Computed values

Compound & Space group & Theory & Remark & Result \\
\hline
rhombohedral Y2LuAlO6 & R-3 & optB86b-vdW & doubtful: it includes the strain energy of another functional's geometry & enthalpy of formation -3.6 eV atom⁻¹ \\
trigonal Ag2HfP2 & P-3m1 & r²SCAN & - & lowest optical phonon frequency at Γ (imaginary shown as negative) 62.58 1/cm \\
orthorhombic Ta2WVC4 & Amm2 & optB88-vdW & - & enthalpy of formation -0.2 eV atom⁻¹ \\
tetragonal CdZn2STe2 & I-4m2 & GGA-PBEsol & doubtful & one-third of the trace of the high-frequency dielectric tensor 8.456; isotropically averaged refractive index n(λ → ∞) 2.908 \\